Compound	Space group	System	Functional	Remark	Result
C15 ScIr2	-	-	DFT-LDA	-	density of electronic states g(E) within roughly 0.4 eV on either side of the Fermi level 0.804 states/eV per atom
monoclinic Y3ZrIr8	Cm	-	r2SCAN meta-GGA	doubtful: the average over energy may be far from the value at the Fermi level itself, and can even change the other way	density of electronic states g(E) within roughly 0.4 eV on either side of the Fermi level 0.687 states/eV per atom
Y6ZnTe3S2	C2/m	Cl substituting for S, 1 in 6	r2SCAN meta-GGA	-	density of electronic states g(E) within roughly 0.4 eV on either side of the Fermi level 0.399 states/eV per atom
Pd2AuIn	P4/mmm	Cd substituting for Au, 1 in 8	DFT (PBEsol)	-	density of electronic states g(E) within roughly 0.4 eV on either side of the Fermi level 0.218 states/eV per atom
triclinic Pt8Al2Si	P-1	-	DFT (PBEsol)	-	density of electronic states g(E) within roughly 0.4 eV on either side of the Fermi level 0.437 states/eV per atom
Pd8Zn2P	P4/mmm	-	HSE12	-	density of electronic states g(E) within roughly 0.4 eV on either side of the Fermi level 0.342 states/eV per atom
orthorhombic ZrV7C4S4	Cmc21	two solute atoms far from each other	HSE06 hybrid DFT	-	density of electronic states g(E) within roughly 0.4 eV on either side of the Fermi level 0.414 states/eV per atom
HfW2Fe9	R-3m	-	DFT (PBEsol)	-	density of electronic states g(E) within roughly 0.4 eV on either side of the Fermi level 1.257 states/eV per atom; degree of spin polarisation around EF -3.35 %; largest local spin magnetic moment μ_spin 1.460 μB